Simulation summary

formula & case & method & remark & result \\
\hline
InGaZnO$_4$ (amorphous) & O atom (bonded to 2 Ga and 1 Zn at 1.83 to 2.12 Å), quenched sample no. 2, free of defects & LAK on r²SCAN geometries & such values missed their lab check; a learned potential made the glass & ¹⁷O quadrupolar coupling constant C_Q 4.16 MHz \\
amorphous In-Ga-Zn oxide (In:Ga:Zn = 2:1:1) & O atom (bonded to 1 In, 1 Ga and 1 Zn; 2.74 Å from the defect) (the higher in coupling of 2 such) at an O vacancy (charge +2; the missing O was bonded to 1 In and 2 Ga; nearest metals In at 2.0 Å, Ga at 2.6 Å, Ga at 2.7 Å, Zn at 3.1 Å and Zn at 3.3 Å) & HSE06 on r²SCAN geometries & such values missed their lab check; a learned potential made the glass & ¹⁷O quadrupolar coupling constant C_Q 5.76 MHz \\
amorphous mixed oxide of indium, gallium and zinc in the atomic proportions 3:1:2 & O atom (of a hydroxyl; neighbours Zn at 2.02 Å (which has 4 O), In at 2.24 Å (5 O); H at 0.985 Å; 0.98 Å from the defect) at interstitial H (charge -1; as a hydroxyl; nearest metals Zn at 2.4 Å, Zn at 2.4 Å, Zn at 2.6 Å, In at 2.6 Å and In at 2.7 Å) & LAK on r²SCAN geometries & such values missed their lab check; a learned potential made the glass; it may ionize in a larger cell; metals trap two of the electrons, and in HSE06 such forms are almost never as stable as charge +1; the sign means little, as η is near 1 & ¹⁷O quadrupolar coupling constant C_Q -5.38 MHz; η (EFG) 0.78 \\
amorphous mixed oxide of indium, gallium and zinc in the atomic proportions 2:2:1 & O atom (bonded to 2 In and 1 Ga at 1.81 to 2.13 Å) (the lower in coupling of 2 such), quenched sample no. 3, free of defects & r2SCAN & such values missed their lab check; a learned potential made the glass & ¹⁷O quadrupolar coupling constant C_Q 4.69 MHz; η (EFG) 0.78 \\